When SrSn4 (Cmcm) (r2SCAN structure, axes a < c < b) is calculated with PBEsol + Boltzmann transport with a constant mean free path (remark: not checked against measurements), the [ρ(B) − ρ(0)]/ρ(0) (orbital, B ⊥ J, mean of three axes, Bλ = 100 T nm) is 6.8 %, the [ρ(B) − ρ(0)]/ρ(0) (orbital, B ⊥ J, mean of three axes, Bλ = 1000 T nm) is 140 %, the orbital Δρ∥/ρ0 averaged over three axes at Bℓ = 100 T·nm is 3.2 % and the orbital Δρ∥/ρ0 averaged over three axes at Bℓ = 1000 T·nm is 47 %.
We ran HSE06-D3(BJ)//r²SCAN+rVV10 with a ωB97M-V cluster correction on the reaction Si2H5* + H* → SiH2* + SiH4(g) (elimination from an adsorbed fragment; the group's SiH3 leaves with the other site's H, and its Si atom bonds to that site) at the two atoms of one dimer (Ge-Si2H5 and Ge-H) on otherwise H-terminated Si(001)-(2×1) (2.36 nm² cell) (remark: not checked against measurements) and found that its reaction energy with products at infinite separation is 1.29 eV, its energy change of reaction up to the adsorbed products is 0.98 eV and its energy of desorption of the gaseous product is 0.31 eV.
When the reaction AlH(acac)* → Al(acac)* + H* on Al/Sc-terminated Al3Sc(111) (acac: acetylacetonate) is calculated with rev-vdW-DF2 (remark: this method puts whole depositions too far uphill), the reaction energy for separately adsorbed reactants and products is -0.01 eV.
When a freestanding Hf0.5Zr0.5O2 membrane with (111) faces and 5 cation layers, derived from the polar oIII polymorph (Pca2_1) (polar axis c, Hf and Zr in alternate planes, in-plane lattice relaxed, with areas as cut, with 1 × (OH⁻ added on the positive face and H⁺ added on the negative face) per 45 Å² cell) is calculated with r²SCAN+rVV10 (remark: the same calculation in HSE06 missed its lab check; sensitive to the arrangement of H; the k-mesh can miss a band edge), the IP (bulk VBM, P⁺ surface) is 6.58 eV and the depth of the bulk valence band maximum below the vacuum level of the negative polar face is 6.47 eV.
When an In atom (with a share of the trapped electrons; neighbours O at 2.07, 2.15 and 2.42 Å; nearest metal Zn at 2.80 Å; 2.72 Å from the defect) at interstitial H (charge -1; as a hydroxyl; nearest metals Zn at 2.5 Å, Zn at 2.6 Å, In at 2.7 Å, In at 2.8 Å and Zn at 2.9 Å) in a-In–Ga–Zn–O with cation ratio In:Ga:Zn = 1:1:4 is calculated with r2SCAN (remark: a learned potential made the glass; it may ionize in a larger cell; metals trap two of the electrons, and in HSE06 such forms are almost never as stable as charge +1), the change in atomic-sphere s occupancy Δns (same atom, with the defect minus without) is 0.22.
We ran r²SCAN+rVV10 on lone W atom on substrate-free pristine single-layer graphene (where it lands) and found that its QB(W) is 0.35 e, its μ_W (Hirshfeld) is 5.07 μ_B, its net magnetic moment (spin) is 6 μ_B and its shortest W-C distance is 2.41 angstrom.
When an adlayer of CH3C on Si-terminated TaSi2(10-12) (1.53 nm² cell) is calculated with RPBE//rev-vdW-DF2 (remark: not checked against measurements; the surface itself rearranges), the average formation energy per adsorbate with respect to CH4 and H2 gases, 7.9 adsorbates/nm² is 2.77 eV, the average formation energy per adsorbate with respect to CH4 and H2 gases, 8.5 adsorbates/nm² is 2.87 eV, the average formation energy per adsorbate with respect to CH4 and H2 gases, 9.8 adsorbates/nm² is 3.13 eV and the average formation energy per adsorbate with respect to CH4 and H2 gases, 10.5 adsorbates/nm² is 3.29 eV.
We ran ωB97X-D3(BJ) on gaseous YF3 (name: yttrium trifluoride) and found that its harmonic normal-mode frequency no. 1 of 6 counted from the lowest is 48 cm^-1, its harmonic normal-mode frequency no. 2 of 6 counted from the lowest is 136 cm^-1, its harmonic normal-mode frequency no. 3 of 6 counted from the lowest is 138 cm^-1, its harmonic normal-mode frequency no. 4 of 6 counted from the lowest is 567 cm^-1, its harmonic normal-mode frequency no. 5 of 6 counted from the lowest is 588 cm^-1 and its harmonic normal-mode frequency no. 6 of 6 counted from the lowest is 588 cm^-1.
We ran rev-vdW-DF2 on an ordered monolayer of the alcohol C4H10O (R-OH → RO* + H*, R = butyl, H* on a surface anion) on clean anatase TiO2(101) surface (3.45 molecules per nm², 2 per cell) (remark: this kind of calculation missed its lab check; such changes were mostly too negative; protons moved, so the layer isn't quite the equation's product) and found that its coating-induced vacuum level shift without band bending is -1.72 eV.
When N adatom on Rh(211) is calculated with optB88-vdW//rev-vdW-DF2 (remark: the same calculation in rev-vdW-DF2 missed its lab check), the formation energy ΔEf with respect to gaseous NH3 and H2 is 0.20 eV.
We ran r2SCAN on Hf0.5Zr0.5O2 (polar orthorhombic, No. 29) doped with Al on 3.12% of cation sites and F on 1.56% of anion sites (stress-free, one quasi-random Zr16Hf15AlO63F cell) (remark: not checked against measurements) and found that its direction-averaged optical permittivity is 4.80.
We ran scalar-relativistic r²SCAN on an isolated neutral Mn–Ga atom pair (lowest electronic state found, the interaction energy over the bare nuclei's repulsion) (remark: not checked against measurements) and found that its screening function at an interatomic distance of 0.25 Å is 0.185, its screening function at an interatomic distance of 0.3 Å is 0.144, its screening function at an interatomic distance of 0.35 Å is 0.115, its screening function at an interatomic distance of 0.4 Å is 0.0914, its screening function at an interatomic distance of 0.45 Å is 0.0707 and its screening function at an interatomic distance of 0.5 Å is 0.0553.
We ran PBEsol on chlorine atoms randomly occupying carbon lattice sites in tantalum carbide (Fm-3m) (5.8 per 100 lattice sites, or 12% of the C sites) and found that its D_calc is 14.0 g/cm^3 and its volume change relative to the perfect crystal with the same number of lattice sites (uncertainty at least 0.5 percentage points) is 6.1 %.
We ran PBEsol ΔSCF on r²SCAN geometries on Mg on Zn's site next to Si on Zn's site in wurtzite ZnO (P63mc) (charge +2, atom: Si with 4 O at 1.66 to 1.67 Å, part of the defect) (remark: such values missed their lab check; the frozen core may make Si's shifts 10 to 20% too large) and found that its Si 2p core-level binding energy shift relative to substitutional Si on the Zn site in charge state +2 is 0.03 eV.
We ran optB88-vdW//rev-vdW-DF2 on the reaction Ta((CH3)3CN)(N(CH3)2)3* → Ta((CH3)3CN)(CH3NCH2)(N(CH3)2)2* + H* on Al-terminated Al3Ta(110) precovered with 15.1 H per nm² (1.86 nm² cell) (remark: the same calculation in rev-vdW-DF2 missed its lab check on clean surfaces' barriers; it binds differently on the clean surface) and found that its ETS(covered) − ETS(clean), both relative to the gas phase is 1.87 eV.
We ran ωB97M-V with measured sublimation enthalpies on the reaction Mo((CH3)3CN)2(N(CH3)2)2(g) + 3 H2(g) → Mo(s) + 4 HCN(g) + 8 CH4(g) (remark: this method missed its lab check) and found that its ΔH_298K for the reaction is -0.30 eV.
We ran ωB97M-V/SMD//B3LYP-D4 on the second transition state in the aqueous cleavage of the Si-O bond of Si(OH)3-OH by H2SO4 (3 further explicit waters, etchant at 1 mol/L, its parts already together, associative path; at this point: Si-O breaks) and found that its Si(central)–O(leaving) Wiberg index is 0.16, its central Si atomic charge (IAO) is 1.91 e and its leaving O atom charge (IAO) is -0.75 e.
When the point defect N_i in corundum (alumina) (charge 0, C1 symmetry) is calculated with HSE06 at r²SCAN's lattice, the bond length r(N–O) in the defect centre is 1.308 angstrom.
When the gas-phase ion-pair formation e⁻ + RhCp(C2Me2)(CO) → RhCp(C2Me2)⁻ + CO⁺ + e⁻ (C2Me2: 2-butyne) is calculated with r²SCAN-D4//ωB97X-D3(BJ) (remark: not checked against measurements), the thermochemical threshold at 0 K is 14.74 eV.
We ran r2SCAN on an O atom (bonded to 3 In and 1 Zn; 2.78 Å from the defect) at an O vacancy (charge 0; the missing O was bonded to 2 In and 1 Ga; nearest metals In at 1.7 Å, In at 1.8 Å, Ga at 2.2 Å, In at 3.6 Å and Zn at 3.8 Å) in a-In–Ga–Zn–O with cation ratio In:Ga:Zn = 10:1:1 (remark: such values missed their lab check; a learned potential made the glass; it may ionize in a larger cell) and found that its ¹⁷O QCC (C_Q) is 1.70 MHz and its EFG asymmetry parameter η is 0.46.
When a zero-bias MIM junction of FE Hf0.5Zr0.5O2(001) (Pca2_1) with W(110) on both sides (8 cation planes thick, ordered alloy, bcc W strained to fit the film, abrupt single-domain model, polarization counted from cubic fluorite, with 1 O added for each outermost cation at its top interface, polarized toward the top interface) is calculated with LDA on r²SCAN+rVV10 geometries (remark: not checked against measurements), the Φn(top interface) − Φn(stoichiometric top interface) is -0.39 eV.
In the lab, LiPtGa2 (Fm-3m) shows a = 6.055 Å (filled CaF2 type). When LiPtGa2 (Fm-3m) is calculated with RPBE, the unit-cell parameter a is 6.2307 angstrom.
When an O atom (bonded to 3 Ga; 3.37 Å from the defect) at an O vacancy holding two H (charge 0; as two H on metals; the missing O was bonded to 2 Ga and 2 Zn; nearest metals Zn at 1.8 Å, Ga at 2.0 Å, Ga at 2.1 Å, Zn at 2.3 Å and Ga at 3.3 Å) in gallium zinc oxide (amorphous, 5 Ga per 1 Zn) is calculated with LAK on r²SCAN geometries (remark: such values missed their lab check; a learned potential made the glass), the ¹⁷O QCC (C_Q) is 5.44 MHz.
When the reaction intermediate for cleavage of the Ge–Si bond in Ge(SiH3)(OH)2-SiH3 (SiGe cluster model) by HCl in aqueous solution (3 further explicit waters, etchant at 1 mol/L, its parts already together, direct path with no adduct; at this point: with the bond broken and a new group on the center) is calculated with B3LYP-D4/C-PCM, the Ge–Si distance to the leaving group is 4.155 angstrom, the d(Ge–Cl) of the new bond is 2.205 angstrom and the bond angle between the newly attached and departing groups is 128 degrees.